First-principles data

unsupported w-GaN(0001) film (P6_3mc, 6 cation layers), 2×2 slab, F⁻ on the positive side and H⁺ on the negative side, each at a coverage of 1 per 35 Å²
functional: PBEsol on r2SCAN+rVV10 geometries
remark: not checked against measurements; the relaxation didn't fully converge; unsure, as the film's gap is nearly or fully closed in r2SCAN+rVV10; without spin, though a triplet is lower in r2SCAN+rVV10; includes the effect of the field from its faces' net charge; it may have no barrier to the lower form; only metastable
slab energy in excess of the bulk crystal and free HF at 0 K, divided by the total area of both surfaces: 1.943 J/m2
0 K formation energy E_form relative to wurtzite bulk (P63mc) and HF(g): 355.1 meV per cation
HF adsorption energy per pair of charges placed on the faces, relative to the clean slab (negative if exothermic): -5.004 eV

freestanding (101)-oriented Hf0.5Zr0.5O2 thin film 8 cation layers thick, cut from the ferroelectric orthorhombic Pca2_1 phase, 1:1 replacement of O with NH on both faces, 1 per face per 37 Å² cell, Hf and Zr occupying alternate planes, polar along c
functional: HSE06 on r2SCAN+rVV10 geometries
remark: not checked against measurements; includes the effect of the field from its faces' net charge; it may have no barrier to the lower form; only metastable
surface excess energy per unit area, averaged over the top and bottom surfaces and referenced to the crystal and free NH3 and H2O at 0 K: 2.194 J/m2
energy measured from bulk monoclinic (P21/c) and reservoirs of free NH3 and H2O at 0 K: 696.5 meV per cation

freestanding (101)-oriented HfO2 thin film 8 cation layers thick, cut from the ferroelectric orthorhombic Pca2_1 phase, c-axis polarization, 3 HF added to each side of the slab, in-plane cell area 36 Å²
functional: one-shot HSE06 on r2SCAN+rVV10 orbitals and geometries
remark: not checked against measurements; includes the effect of the field from its faces' net charge; it may have no barrier to the lower form; only metastable
slab energy in excess of the bulk crystal and free HF at 0 K, divided by the total area of both surfaces: -0.614 J/m2
E_form from bulk monoclinic P21/c and free molecular HF at 0 K: -102.4 meV per cation

a free-standing (001) film of 2 cation layers cut from polar orthorhombic (Pca21) ZrO2, polar axis c, with 2 H2O taken up on each face per 27 Å² cell
functional: r2SCAN on r2SCAN+rVV10 geometries
remark: not checked against measurements; includes the effect of the field from its faces' net charge; it may have no barrier to the lower form; only metastable
slab energy in excess of the bulk crystal and free H2O at 0 K, divided by the total area of both surfaces: -0.115 J/m2
E_form from bulk monoclinic P21/c and free molecular H2O at 0 K: -45.5 meV per cation